1. conversion of adsorbed CHC and adsorbed oxygen into adsorbed C2 and adsorbed OH on Ir(100): non-spin-polarized r2SCAN+rVV10//rev-vdW-DF2 (remark: the same calculation in rev-vdW-DF2 missed its lab check; these minima needn't be the lowest) forward E$_{b}$ with the local minimum just ahead of the TS on the path as initial state 1.261 eV, reverse activation barrier from the local minimum immediately after the transition state 0.628 eV
2. reaction HfH(cyclo[CCHCHCHCH])(NH)Cl* → Hf(cyclo[CCHCHCHCH])(NH)Cl* + H* on HfN(100): non-spin-polarized r2SCAN+rVV10//rev-vdW-DF2 (remark: the same calculation in rev-vdW-DF2 missed its lab check; these minima needn't be the lowest) forward E$_{b}$ with the local minimum just ahead of the TS on the path as initial state 0.630 eV, reverse activation barrier from the local minimum immediately after the transition state 0.042 eV